DFT results

Tl2PbHfS4 (space group C2/c), neutral Pb-on-Tl antisite, 32-atom cell, from the pure elements / MACE-MPA-0 (machine-learned potential) / formation energy E_f 0.59 eV
Sc3SiS2 (space group Immm, orthorhombic), neutral point defect S(i), 30-atom supercell, referenced to the pure elements / SOGGA (remark: doubtful: it includes the strain energy of another functional's geometry) / formation energy E_f 0.88 eV